{"formula": "CoPd2Ag", "sg": "P4/mmm", "xc": "r²SCAN + spin-orbit coupling", "MAE density [MJ/m³]": 2.27, "magnetocrystalline anisotropy energy [meV per magnetic atom]": 0.84}
{"formula": "Co11Ni4", "sg": "P4_2/mnm", "xc": "r²SCAN + spin-orbit coupling", "m_orb(Ni) for M ∥ c [μB]": 0.037}
{"formula": "Ni2IrPt2", "sg": "R-3m", "case": "193Ir Mössbauer resonance", "xc": "DFT (r2SCAN)", "quadrupole splitting (QS) at the Ir site [mm/s]": 0.67, "main component Vzz of the EFG tensor at Ir [×10²¹ V/m²]": 4.36, "asymmetry parameter of the electric field gradient at Ir": 0.00}
{"formula": "CrMnRu2", "sg": "Amm2", "xc": "r²SCAN + spin-orbit coupling", "Cr orbital magnetic moment (spin quantization axis along [0 1 −0.06]) [μB]": 0.008, "mL(Cr) with spins along the a direction [μB]": 0.001, "mL(Mn) with spins along the a direction [μB]": 0.020}
{"formula": "SrIrGe", "sg": "P-6m2", "xc": "DFT (r2SCAN)", "Ir quadrupolar coupling magnitude [MHz]": 267, "highest-frequency Ir NQR line [MHz]": 133}
{"formula": "YTa2Fe2", "sg": "I4/mmm", "xc": "DFT (r2SCAN)", "remark": "The state that began with all its spins parallel has lost its moments, and lies 21 meV per spin above this order in r2SCAN, which is far less than parallel spins do in the model. So its spins don't follow the model, and none of these values can be relied on", "mean spins by Hirshfeld partitioning (Fe) [μB]": 1.23}
{"formula": "V4S9Br4", "sg": "P4/nmm", "xc": "r²SCAN+rVV10 shifted to the HSE06 gap", "linear absorption coefficient (direct transitions, 589 nm) [per μm]": 23}
{"formula": "Co2Pt", "sg": "I4/mmm", "xc": "DFT (r2SCAN)", "shear modulus [GPa]": 106, "elastic modulus (E) [GPa]": 276, "Ranganathan–Ostoja-Starzewski anisotropy index": 0.93}
{"formula": "Sc4C3 (100) on an AgYTe2 (001) substrate", "xc": "r²SCAN+rVV10", "interfacial dipole [eV]": -0.86}
{"formula": "chekhovichite (Bi2Te2O5(TeO3)2)", "case": "p-type carriers", "xc": "r²SCAN + spin-orbit coupling", "remark": "The holes are so heavy that they may hop rather than move in bands, which the calculation assumes", "thermoelectric power at room temperature and a carrier density of 1e+18 cm⁻³ [μV K⁻¹]": 680, "thermoelectric power at room temperature and a carrier density of 1e+19 cm⁻³ [μV K⁻¹]": 481, "thermoelectric power at room temperature and a carrier density of 1e+20 cm⁻³ [μV K⁻¹]": 284, "thermoelectric power at room temperature and a carrier density of 1e+21 cm⁻³ [μV K⁻¹]": 94}
{"formula": "Sc3HfCu2", "sg": "P4/mmm", "xc": "DFT (r2SCAN)", "main component Vzz of the EFG tensor at Hf [×10²¹ V/m²]": 5.62, "asymmetry parameter of the electric field gradient at Hf": 0.00, "Hf quadrupolar coupling magnitude [MHz]": 458, "highest-frequency Hf NQR line [MHz]": 98.1}
{"formula": "La8RuAu2C", "sg": "P-1", "xc": "DFT (r2SCAN)", "main component Vzz of the EFG tensor at Au [×10²¹ V/m²]": -11.0, "asymmetry parameter of the electric field gradient at Au": 0.03}
{"formula": "melt-quenched amorphous silicon-nitrogen-oxygen (40 at.% Si, 40 at.% N and 20 at.% O)", "case": "cobalt substituting for silicon (CoSi)", "xc": "hybrid DFT (HSE06)", "remark": "this method failed its lab check in oxides; a learned potential made the glass", "site-to-site standard deviation of the ε(0/-1) transition level relative to the valence band maximum [eV]": 0.43}
{"formula": "ordered In0.125Ga0.875N", "sg": "Cm", "case": "native nitrogen interstitial (N_i), in equilibrium with the phases into which the crystal would decompose", "xc": "r²SCAN with HSE06 band edges", "E_f(q = +3, EF = E_VBM) [eV]": 1.50}
{"formula": "Bi2In2Se5", "sg": "P-3m1", "case": "electron carriers", "xc": "r²SCAN + spin-orbit coupling", "remark": "The undoped crystal's own electrons and holes change the coefficient by 10 μV/K or more up to 10²¹ per cm³ at 300 K, up to 10²¹ at 600 K and up to 10²¹ at 900 K, and the second set's often at heavier doping and lower temperature too. Those values, of which some even have their sign reversed, hang on the overlap, and on giving electrons and holes the same relaxation time. r2SCAN can close a real gap. HSE06 gives these bands no gap", "peak relaxation-time-normalized power factor at room temperature [×10¹⁰ W/(m K² s)]": 4.4, "peak relaxation-time-normalized power factor at 600 K [×10¹⁰ W/(m K² s)]": 9.8}
{"formula": "melt-quenched amorphous titanium-oxygen (33.3 at.% Ti and 66.7 at.% O)", "case": "palladium substituting for titanium (PdTi), mean over sites", "xc": "hybrid DFT (HSE06)", "remark": "this method failed its lab check; a learned potential made the glass", "effective electron–electron correlation energy U (charge state -2) [eV]": 1.28, "effective electron–electron correlation energy U (charge state -3) [eV]": 0.53}